DFT results

Magnéli phase V8O15 (+2.25% uniaxial deformation along [010]) was studied in SevenNet-l3i5 (machine-learned potential), where its strain energy Es equals 2.953 meV atom⁻¹ and its σ (uniaxial, tension positive) equals 3.943 GPa.

cubic ZrIrCuIn (F-43m, #216) was studied in RPA@r2SCAN, where its formation energy equals -0.5 eV per atom.

Within EAM (force field), rhombohedral Mo6Al7 (R-3m, #166) (-1% uniaxial deformation along [0001]) (remark: doubtful: it relaxed to a cell whose proportions differ from the given one's by over 8%) is found to have a strain energy Es of 1.033 meV atom⁻¹ and a σ (uniaxial, tension positive) of -2.022 GPa.

orthorhombic LaAu (Pnma, #62) was studied in hybrid DFT (HSE06), where its density of states N(E) averaged over approximately EF ± 0.2 eV equals 0.497 states/eV per atom.